Calculated properties

the aqueous cleavage of the Si-O bond of Si(NH2)2(OH)-OSiH3 (a cluster model of silicon oxynitride) by H3PO4 with H3O⁺, 3 further explicit waters, etchant at 1 mol/L, its parts already together, associative path by ωB97M-V/SMD//B3LYP-D4 (remark: this method missed its lab check) → Gibbs energy ΔG at 25 °C of the third intermediate (an adduct) referenced to infinitely separated reactants -17.2 kJ/mol, ΔG for forming the fourth intermediate, an adduct, from the isolated reactants at 25 °C -80.9 kJ/mol, Gibbs energy of the fifth transition state relative to the separated reactants (Si-O forms, 25 °C) -51.8 kJ/mol, Gibbs free energy of the fifth intermediate (adduct) relative to the separated reactants at 25 °C -76.0 kJ/mol, relative free energy ΔG of the adduct intermediate Int6 at 25 °C with the separated reactants taken as zero -73.3 kJ/mol, relative Gibbs energy of adduct IM7 at 25 °C (separated reactants = 0) -59.7 kJ/mol
the aqueous cleavage of the Si-O bond of Si(NH2)2(OH)-OSiH3 (a cluster model of silicon oxynitride) by F⁻ with NH4⁺, 3 further explicit waters, etchant at 1 mol/L, its parts already together, associative path by ωB97M-V/SMD//B3LYP-D4 (remark: this method missed its lab check) → Gibbs energy ΔG at 25 °C of the third intermediate (an adduct) referenced to infinitely separated reactants -33.2 kJ/mol, G_rel of the 4th TS (Si–O bond-breaking step, 25 °C, separated reactants as reference) 34.6 kJ/mol, Gibbs free energy change from the separated reactants to the product complex at 25 °C 4.1 kJ/mol
Si(OH)2F–OSi(OH)3 + H3O⁺(aq) (Si–O acid hydrolysis, SiO2 cluster model), +1 explicit H2O, [etchant] = 1 M, associative route by ωB97M-V/C-PCM//B3LYP-D4 (remark: this method missed its lab check; with so few waters the separated reactants lie too high, so the etchant seems too reactive) → Gibbs energy ΔG at 25 °C of the third intermediate (an adduct) referenced to infinitely separated reactants 86.5 kJ/mol, Gibbs free energy change from the separated reactants to the product complex at 25 °C 48.3 kJ/mol
Sc-O bond-breaking step in the wet etch of Sc(OH)2(H2O)-OSi(OH)3 (cluster model of Sc silicate) by aqueous H2O2 (O-O bond retained), with 3 extra explicit water molecules and 1 M etchant, route where the new group first attaches to the metal by ωB97M-V/SMD//B3LYP-D4 (remark: this method missed its lab check; includes the metal's uptake of water; the metal may hold too few waters; forms with a further bridge, which can be much lower, were left out) → ΔG of INT3 vs. separated reactants (bond intact, new ligand other than H2O on the metal, 25 °C) -25.0 kJ/mol, G_rel of the 4th TS (Sc–O bond-breaking step, 25 °C, separated reactants as reference) -11.5 kJ/mol, Gibbs free energy change from the separated reactants to the product complex at 25 °C -39.0 kJ/mol
the aqueous cleavage of the Si-N bond of SiF3-NHSiF3 (a cluster model of silicon nitride) by H3PO4, 3 further explicit waters, etchant at 1 mol/L, associative path by r2SCAN-D4/SMD//B3LYP-D4 (remark: this method missed its lab check) → Gibbs energy ΔG at 25 °C of the third intermediate (an adduct) referenced to infinitely separated reactants -20.7 kJ/mol, Gibbs free energy of TS4 (Si–N cleavage and H transfer) relative to the separated reactants at 25 °C -5.9 kJ/mol, Gibbs free energy change from the separated reactants to the product complex at 25 °C -24.8 kJ/mol
HF2⁻ attack on a SiF3-N(CH3)SiH3 cluster representing SiCN with Si–N bond rupture in aqueous medium, 3 additional explicit H₂O, etchant at 1 mol L⁻¹, associative reaction path by ωB97M-V/SMD//B3LYP-D4 (remark: this method missed its lab check) → Gibbs energy ΔG at 25 °C of the third intermediate (an adduct) referenced to infinitely separated reactants -60.0 kJ/mol, Gibbs free energy of TS4 (Si–N cleavage and H transfer) relative to the separated reactants at 25 °C -35.2 kJ/mol, Gibbs free energy change from the separated reactants to the product complex at 25 °C -64.4 kJ/mol
the aqueous cleavage of the Si-N bond of SiF3-N(SiH3)2 (a cluster model of silicon nitride) by HF2⁻, 2 further explicit waters, etchant at 1 mol/L, associative path by DLPNO-CCSD(T)/CBS//B3LYP-D4 plus ωB97M-V/SMD solvation (remark: this method missed its lab check) → Gibbs energy ΔG at 25 °C of the third intermediate (an adduct) referenced to infinitely separated reactants -61.2 kJ/mol, G_rel of the 4th TS (Si–N bond-breaking step, 25 °C, separated reactants as reference) -54.3 kJ/mol, Gibbs free energy change from the separated reactants to the product complex at 25 °C -71.7 kJ/mol
HF2⁻ attack on a TaO(OH)2-OTaO(OH)2 cluster representing Ta2O5 with Ta–O bond rupture in aqueous medium, with 6 extra explicit water molecules and 1 M etchant, route where the new group first attaches to the metal by LC-ωPBE-D3(BJ)/SMD//B3LYP-D4 (remark: this method missed its lab check; includes the metal's uptake of water; the metal may hold too few waters; forms with a further bridge, which can be much lower, were left out) → ΔG of INT3 vs. separated reactants (bond intact, new ligand other than H2O on the metal, 25 °C) -134.5 kJ/mol, Gibbs free energy change from the separated reactants to the product complex at 25 °C -142.2 kJ/mol
cleavage by HF2⁻ with NH4⁺ of the Si–N bond of Si(OSiH3)2(NH2)–NHSiH3, a silicon oxynitride cluster, in aqueous medium, explicit solvation by 3 extra waters, 1 molar etchant in preassociated form, associative channel by ωB97M-V/C-PCM//B3LYP-D4 (remark: this method missed its lab check) → Gibbs energy ΔG at 25 °C of the third intermediate (an adduct) referenced to infinitely separated reactants -22.3 kJ/mol, G_rel of the 4th TS (Si–N bond-breaking step, 25 °C, separated reactants as reference) -0.4 kJ/mol, Gibbs free energy change from the separated reactants to the product complex at 25 °C -40.7 kJ/mol
Si–O bond cleavage in SiF3-OZr(OH)3 (zirconium silicate cluster model) by HF2⁻ in aqueous solution, 3 additional explicit H₂O, etchant at 1 mol L⁻¹, associative reaction path by PBE0-D3(BJ)/SMD//B3LYP-D4 (remark: this method missed its lab check; includes the metal's uptake of water; the metal may hold too few waters; forms with a further bridge, which can be much lower, were left out) → Gibbs energy ΔG at 25 °C of the third intermediate (an adduct) referenced to infinitely separated reactants -61.4 kJ/mol, G_rel of the 4th TS (Si–O bond-breaking step, 25 °C, separated reactants as reference) -9.8 kJ/mol, Gibbs free energy change from the separated reactants to the product complex at 25 °C -27.7 kJ/mol
Si–N bond cleavage by aqueous H2F3⁻ in the silicon nitride cluster model Si(NHSiH3)F2-NHSiH3, 3 additional explicit H₂O, etchant at 1 mol L⁻¹, associative reaction path by PBE0-D3(BJ)/SMD//B3LYP-D4 (remark: this method missed its lab check) → Gibbs energy ΔG at 25 °C of the third intermediate (an adduct) referenced to infinitely separated reactants -17.4 kJ/mol, ΔG for forming the fourth intermediate, an adduct, from the isolated reactants at 25 °C -68.2 kJ/mol, Gibbs free energy change from the separated reactants to the product complex at 25 °C -89.4 kJ/mol